Formula; Symmetry; System; Method; Result
CsRb2Au3P2; R-3m; -; PET-OMAD-S+D3(BJ) (machine-learned potential); "modulus of rigidity (Hill average) 12.56 GPa; E_VRH 33.25 GPa; elastic constant C11 45.53 GPa; elastic constant C12 16.07 GPa; elastic constant C13 26.12 GPa; elastic constant C33 65.26 GPa"
Sc2Se3; Immm; under uniaxial strain of +0.5% in the [010] direction; SCAN+rVV10; V/N 24.3 Å³ per atom
K3Au3P2; R-3m; -; r²SCAN+D4; "lowest optical-branch frequency at the BZ center (negative for an imaginary mode) 44.29 cm-1; mean clamped-ion dielectric constant 7.636; static refractive index n(0) averaged over directions 2.763"
TaRu; Pmmn; cell parameters taken from MoRu; SG4; "DOS within ~0.4 eV of E_F 1.073 states/eV per atom; unscreened plasma energy averaged over polarisation directions 6.630 eV; mean ρ_0 × λ over crystal directions 5.652 10⁻¹⁶ Ω m²"